Computed values

orthorhombic AuCaSrZn (space group #38) by PBEsol -> density of states within about 0.2 eV of the Fermi level 0.653 states/eV per atom, mean Fermi velocity 4.165 10⁵ m/s
VW, (001) film, about 9 Å thick ({110} on the underlying cubic axes), with Hf for the outermost V by WC -> density of states within about 0.2 eV of the Fermi level 0.994 states/eV per atom
orthorhombic Co₃Ir₃TaW (space group #38) by mTASK -> density of states within about 0.4 eV of the Fermi level 0.546 states/eV per atom, spin polarisation near the Fermi level -43.53 %, largest spin moment on one atom 1.618 μB
trigonal Al₃IrNiRhZr₃ (space group #143) by r2SCAN -> density of states within about 0.4 eV of the Fermi level 0.491 states/eV per atom
tetragonal Al₂Co₃Si (space group #123), (1 1 0) surface plane, 7.9 Å thick film by PBEsol+DMFT -> largest lasting moment of a d shell in the paramagnet 0.321 μB, largest instantaneous moment of a d shell 1.389 μB, mass enhancement of the quasiparticles 1.487
monoclinic BaO₄W (space group #11), (0 0 1) surface plane, 7.3 Å thick film by PBEsol -> surface energy 0.31 J/m²
V2OH2F2 (space group C2/c) by PBEsol -> net moment 0.57 μB per atom
orthorhombic InNbTi₂ (space group #63) by HSE12s -> calculated band gap 0.00 eV
tetragonal GeMg₂Rh₄Sn (space group #123), neutral Ge on the Mg site (GeMg) (14-fold site), supercell of 32 atoms by HISS -> density of states within about 0.4 eV of the Fermi level 0.318 states/eV per atom
geikielite (MgO₃Ti) (space group #148) by WC -> calculated widest gap near the Fermi level 3.614 eV, calculated gap between filled and empty levels 3.614 eV [measured: band gap = 3.7 eV (geikielite)]
tetragonal AlHfIr₂Sr (space group #119), (1 0 0) surface plane, 8.5 Å thick film by r2SCAN -> mean distance to the nearest neighbour 2.650 Å, distance between the film's outermost nuclei 6.452 Å, shortest distance between two atoms 2.472 Å
triclinic Hf₅S₄Se₆ (space group #2), Te at the S position (TeS) (site 2 of 2), site fraction 1/8 by HSE06+D3(BJ) (remark: doubtful: it includes the strain energy of another functional's geometry) -> substitution energy 1.52 eV